Computed values

r2SCAN predicts that Au₅La in P6/mmm, #191 has a formation energy per atom of -0.5 eV per atom.